cobalt triphosphide skutterudite, H at an interstitial site (H_i) by r2SCAN meta-GGA → change of the cell's net moment with one H atom added 1 μB
orthorhombic ZrPd3Si3 (space group Cmcm, No. 63), H at an interstitial site (H_i) by r2SCAN meta-GGA → change of the cell's net moment with one H atom added 0.00 μB